{"formula": "C40 niobium digermanide", "xc": "r2SCAN, from the Fermi surface", "average Drude plasma frequency [eV]": 3.44}
{"formula": "shandite-type Ni3In2S2", "xc": "r2SCAN+rVV10, from the Fermi surface", "average Drude plasma frequency [eV]": 3.29}
{"formula": "NdW6Te8", "sg": "R-3", "xc": "r2SCAN+rVV10, from the Fermi surface", "average Drude plasma frequency [eV]": 1.36}
{"formula": "Y2CuGe4", "sg": "Amm2", "xc": "r2SCAN+rVV10, from the Fermi surface", "average Drude plasma frequency [eV]": 4.06}
{"formula": "Ta2Te3", "sg": "C2/m", "xc": "r2SCAN+rVV10, from the Fermi surface", "average Drude plasma frequency [eV]": 1.68}
{"formula": "ZrRhCu2", "sg": "I4/mmm", "xc": "r2SCAN+rVV10, from the Fermi surface", "average Drude plasma frequency [eV]": 4.74}
{"formula": "Zr2AlSi2", "sg": "Immm", "xc": "r2SCAN, from the Fermi surface", "average Drude plasma frequency [eV]": 4.22}
{"formula": "VWNi6", "sg": "Pmm2", "xc": "r2SCAN, from the Fermi surface", "average Drude plasma frequency [eV]": 3.23}
{"formula": "SrIrIn2", "sg": "Cmcm", "xc": "r2SCAN, from the Fermi surface", "average Drude plasma frequency [eV]": 4.12}
{"formula": "RbPd4Sb12", "sg": "Im-3", "xc": "r2SCAN, from the Fermi surface", "average Drude plasma frequency [eV]": 3.55}
{"formula": "Sc2Al3", "sg": "Fdd2", "xc": "r2SCAN, from the Fermi surface", "average Drude plasma frequency [eV]": 3.18}
{"formula": "Nb2B3", "sg": "Cmcm", "xc": "r2SCAN, from the Fermi surface", "average Drude plasma frequency [eV]": 5.55}
{"formula": "hafnium indium carbide MAX phase", "xc": "r2SCAN, from the Fermi surface", "average Drude plasma frequency [eV]": 4.21}
{"formula": "AuSb", "sg": "Fm-3m", "xc": "r2SCAN, from the Fermi surface", "average Drude plasma frequency [eV]": 9.98}
{"formula": "Sc3HfN4", "sg": "Cmmm", "xc": "r2SCAN, from the Fermi surface", "average Drude plasma frequency [eV]": 5.23}
{"formula": "HgSn2As2", "sg": "R-3m", "xc": "r2SCAN+rVV10, from the Fermi surface", "average Drude plasma frequency [eV]": 5.33}
{"formula": "Ca2CoIn8", "sg": "P4/mmm", "xc": "r2SCAN, from the Fermi surface", "average Drude plasma frequency [eV]": 3.60}
{"formula": "L12 Cu3Al", "xc": "r2SCAN, from the Fermi surface", "average Drude plasma frequency [eV]": 9.27}
{"formula": "Sc2OsSn", "sg": "P4/mmm", "xc": "r2SCAN, from the Fermi surface", "average Drude plasma frequency [eV]": 3.94}
{"formula": "ReNi2", "sg": "Immm", "xc": "r2SCAN, from the Fermi surface", "average Drude plasma frequency [eV]": 4.48}
{"formula": "Sr2AuIn3", "sg": "Cm", "xc": "r2SCAN, from the Fermi surface", "average Drude plasma frequency [eV]": 3.41}
{"formula": "K5Na3Nb5W3O24", "sg": "P1", "xc": "r2SCAN, from the Fermi surface", "average Drude plasma frequency [eV]": 3.39}
{"formula": "Sc2Co3Al", "sg": "R-3m", "xc": "r2SCAN, from the Fermi surface", "average Drude plasma frequency [eV]": 2.68}
{"formula": "WSi", "sg": "Cmcm", "xc": "r2SCAN, from the Fermi surface", "average Drude plasma frequency [eV]": 3.91}